| Compound | Space group | System | Theory | Remark | Result |
|---|---|---|---|---|---|
| HfGe53 | F-43m | (331) surface | DFT-r2SCAN | may be polar | specific surface energy 1.14 J/m² |
| Li3Ag2AuGa4Al2O12 | C2/m, no. 12 | Zn_Ga center | the study of a defect (r2SCAN, against HSE06's band edges) | - | defect formation energy at mid-gap under the most favorable growth conditions -0.22 eV |
| C11b NbSi2 | I4/mmm | (001) surface | DFT-r2SCAN | - | specific surface energy 1.71 J/m² |
| Pd4Pb | I4/m, no. 87 | - | DFT-r2SCAN | - | crystallographic density D_x 12.82 g/cc; energy relative to the most stable decomposition products 18 meV per atom; energy of cohesion 4.08 eV atom⁻¹; total DOS at the Fermi energy 0.49 per eV per atom |
| LiSr2BiSe | P21/m, no. 11 | - | DFT-r2SCAN | - | total magnetic moment per atom 0.00 μ_B/atom |
| Ta36InSi17C18 | R3m, no. 160 | - | DFT-r2SCAN | - | total magnetic moment per atom 0.00 μ_B/atom |
| Bi12RhTa2ReO28 | P1, no. 1 | - | DFT-HSE06 | - | volume 15.0 Å3/atom |
| Ti4BN2 | Cmcm, no. 63 | - | r2SCAN+rVV10 | - | total magnetic moment per atom 0.00 μ_B/atom |
| TaPt3(001) surface | P21/m, no. 11 | slab: large | the study of adsorption in BEEF-vdW (on RPBE's structures) | - | Bayesian error estimate σ for the adsorption energy of carbon (BEEF-vdW) 0.28 eV; Bayesian error estimate σ for the adsorption energy of oxygen (BEEF-vdW) 0.16 eV; BEEF-vdW error estimate for the adsorption energy of carbon relative to that of oxygen 0.39 eV |
| 3R-CuCrO2 | - | - | r2SCAN+U | - | shear modulus 57 GPa; Young's modulus 155 GPa |
| Mg10(CN2)9BrCl | P3m1, no. 156 | - | DFT-HSE06 | - | calculated lowest direct bandgap 3.61 eV |
| Pd3Al5 | R-3m, no. 166 | - | DFT-r2SCAN | - | total magnetic moment per atom 0.00 μ_B/atom |
| NaLi2Mg2Hf4B10 | P3m1 | - | DFT-r2SCAN | - | volume 12.7 Å3/atom |
| InPaO3 | Pm-3m, no. 221 | - | DFT-r2SCAN | - | total magnetic moment per atom 0.00 μ_B/atom |
| Cu4ZnAl | Amm2 | - | DFT-r2SCAN | - | total magnetic moment per atom 0.00 μ_B/atom |
| SrCa3Se2S2 | I4/mmm, no. 139 | face: (0 0 1) | r2SCAN+rVV10 | - | average surface energy of the equilibrium crystal shape 0.56 J/m²; Wulff area ratio A_{hkl}/A_total for the dominant form 66 %; particle flatness (Wulff model) 1.02; crystal elongation from the Wulff construction 1; sphericity of the Wulff shape 0.81; formation energy ΔE_f for a 5 nm crystallite -2.256 eV atom⁻¹ |
| Sc5Hf2B13 | Pm | - | DFT-r2SCAN | - | crystallographic density D_x 5.68 g/cc; energy relative to the most stable decomposition products 118 meV per atom; energy of cohesion 6.49 eV atom⁻¹; total DOS at the Fermi energy 0.34 per eV per atom |
| TiW4C5 | P63/mmc, no. 194 | - | DFT-r2SCAN | - | total magnetic moment per atom 0.00 μ_B/atom |
| YAg8Al4(310) surface | I4/mmm, no. 139 | - | DFT-r2SCAN | - | specific surface energy 1.23 J/m² |
| ZnGe2I6 | Pm | Ga on Ge's site | r2SCAN+rVV10, against HSE06's band edges | relaxed again to a c axis 6% shorter than its try's | energy separation between the deepest defect level and the nearest band edge 1.05 eV; donor ionization energy 1.73 eV; E_A − E_V 1.05 eV |
| Ag7Hg2 | P-3m1 | - | DFT-r2SCAN | - | crystallographic density D_x 11.45 g/cc; energy relative to the most stable decomposition products 43 meV per atom; energy of cohesion 2.29 eV atom⁻¹; total DOS at the Fermi energy 0.27 per eV per atom |
| Sr2YS3 | I4/mmm, no. 139 | - | r2SCAN+rVV10 | - | volume 24.6 Å3/atom |
| PtSnI6 | R-3 | - | r2SCAN+rVV10 | - | ΔE_f -0.24 eV atom⁻¹ |
| Y2IrSi | Amm2, no. 38 | - | DFT-r2SCAN | - | crystallographic density D_x 7.52 g/cc; energy relative to the most stable decomposition products 44 meV per atom; energy of cohesion 5.94 eV atom⁻¹; total DOS at the Fermi energy 0.57 per eV per atom |